1. La₂Zn₂SbAsO₂ in P2/m, #10: hybrid DFT (HSE06) magnetic moment 0.0 μB per atom
2. WMoTe4 in Pm: vdW-DF-cx magnetic moment 0.0 μB per atom
3. Rb₄(SO₄)Te in Pmc2₁, #26: hybrid DFT (HSE06) magnetic moment 0.0 μB per atom
4. Ca3TeSe2 in P63/mmc: r2SCAN+rVV10 magnetic moment 0.0 μB per atom
5. NaScMgB3 in P-3m1: r2SCAN+rVV10 magnetic moment 0.0 μB per atom
6. LiP₃ in P3₁12, #151: r2SCAN+rVV10 magnetic moment 0.0 μB per atom
7. La₂NdCuAl₂O₉ in C2/c, #15: DFT (r2SCAN) (remark: 4f moments left out) magnetic moment 0.0 μB per atom
8. Nb₄CoGa in P4/mcc, #124: revTPSS magnetic moment 0.0 μB per atom
9. Rb₂Sr₂Ca₅ in P3̄m1, #164: r2SCAN+rVV10 magnetic moment 0.0 μB per atom
10. Co₂Zr₉S₆ in P6̄2m, #189: DFT (r2SCAN) magnetic moment 0.0 μB per atom
11. Zn₁₆SiTe₁₅ in I4̄3m, #217: r2SCANh magnetic moment 0.0 μB per atom
12. CaMn3GaAl7Te16 in P1: hybrid DFT (HSE06) magnetic moment 0.0 μB per atom